Calculated properties

Compound, Space group, Case, Theory, Remark, Result
In2Cu3SnSb3 (indium copper tin antimonide), "Cm, No. 8", -, r2SCAN, doubtful: the reference from which the result counts may be unsound, minimum first-shell coordination distance d_min of Cu 2.735 Å
intermetallic VAg5, "P2/m, No. 10", at 3 GPa, PBEsol, -, computed band gap 0.00 eV
Mg4WTe3O16, "C2, No. 5", -3% biaxial strain in the (001) plane, GLLB-SC, doubtful, hole conductivity effective mass (directional harmonic mean) 5.145 mₑ
YRh6Ge4, P-6m2, -, rMS-RPBEl, doubtful: it includes the strain energy of another functional's geometry, E_f -0.82 eV per atom
KRuO3 (potassium ruthenium oxide), "P21/c, No. 14", +1% biaxial strain in the (001) plane, PBEsol, doubtful: two programs disagree under PBEsol, maximum spin magnetic moment on a single atom 0.457 μB; strain-induced change in total energy 2.469 meV per atom
AgBiF4, Pmn21, -, LAK, -, volume per atom 14.7 Å^3/atom
CuAgSbO3, Pc, -, HSE12s+SOC, -, "computed direct gap Eg,dir 2.741 eV"
Sn5PbSe8 (tin lead selenide), "C2/m, No. 12", -, r2SCAN, doubtful: it includes the strain energy of another functional's geometry, E_f -0.41 eV per atom